Calculated properties

Q: What does DFT (r2SCAN) give for a Zn atom (bonded to 4 O; 3.59 Å from the defect) at an O vacancy (charge +2; the missing O was bonded to 1 Ga and 3 Zn; nearest metals Zn at 2.1 Å, Zn at 2.2 Å, Zn at 2.3 Å, Ga at 2.4 Å and Zn at 3.5 Å) in amorphous Ga-Zn oxide (Ga:Zn = 1:5) (remark: such values missed their lab check; a learned potential made the glass; includes a lasting rearrangement of the glass; the sign means little, as η is near 1)?
A: The quadrupole coupling C_Q of ⁶⁷Zn is -23.4 MHz and the field-gradient asymmetry η is 0.97.

Task: estimate the transition-state theory on rev-vdW-DF2//r2SCAN+rVV10 result for the reaction MoF6 → MoF5* + F* at a full inhibitor layer of butylphosphonic acid (bound by BuPO3H2 + OH* → PC4H10O3* + H2O; 3.4 per nm²) on a-SiO2 (4.1 OH/nm²) (cell footprint 1.45 nm², gas pressure set to 10 Pa) (remark: not checked against measurements; an unconfirmed saddle; one patch of a glass that a learned potential made; the slab has a lower form; with estimated vibrations).
Answer: log10 of the rate constant of the reaction from the adsorbed state in s⁻¹ (400 °C) -0.2